* (001)-oriented polar orthorhombic Hf₀.₅Zr₀.₅O₂ (space group Pca2_1) between short-circuited (110)-oriented molybdenum electrodes, 8 cation planes thick, ordered alloy, bcc Mo strained to fit the film, abrupt single-domain model, polarization counted from cubic fluorite, with 1/2 H added for each outermost cation at its top interface, polarized toward the top interface, at the interface that the polarization points toward: r²SCAN+rVV10 (remark: not checked against measurements) interplanar distance from the film's interfacial cation layer to the nearest electrode plane 2.61 Å, buckling of the interfacial electrode plane 0.33 Å, QTAIM charge per unit area on the closer half of the electrode 1.31 e/nm², mean Bader charge on the outermost hydrogen atoms of the film -0.51 e, mean Bader charge on the outermost oxygen atoms of the film -1.26 e, greatest out-of-plane protrusion of the film's H atoms past its interfacial cation layer 1.38 Å